crystal	symmetry	method	computed band gap E_g [eV]
TiNbN2	P-3m1, No. 164	DFT-r2SCAN	0.00